DFT results

At the r²SCAN+rVV10 level, a surface Hf atom (bonded to 4 O and 2 F, and to F of the adsorbate; 1.0 Å below the adsorbate-free surface's top heavy atom) beside intact adsorbed MoF6 on F-terminated monoclinic HfO2(001) (7.6 bridging F/nm²) (0.95 nm⁻² coverage) (remark: one of several forms of this termination; the surface is metastable, as it has a lower form; partly dissociated, with a bond stretched by over 18%; at best metastable, as a reacted form is lower) shows a shortest bond length Hf-O of 2.02 Å, a longest bond length Hf-O of 2.25 Å, a shortest bond length Hf-F of 2.05 Å, a longest bond length Hf-F of 2.12 Å and a bond length Hf-F (to the adsorbate) of 2.15 Å.